Simulation summary

Crystal, Space group, Case, Method, Remark, Result
ordered Ga0.8Al0.2Sb, R3m, "antimony antisite on the gallium site, 3a site at (0, 0, 0)", r2SCAN+rVV10 with HSE06 band edges, further charges may be stable, number of unpaired electrons (q = +2) 0.00; number of unpaired electrons (q = +1) 1; number of unpaired electrons (q = 0) 0.00
As3Ca5FO12, P-1, "(001) surface plane, outermost layer CaF, subsurface As", DFT-r2SCAN, -, occupied surface-state energy relative to the VBM 1.88 eV; E_CBM − E_SS (lowest unoccupied surface state) 2.50 eV; half the trace of the surface stress tensor (tensile positive) -1.1 N/m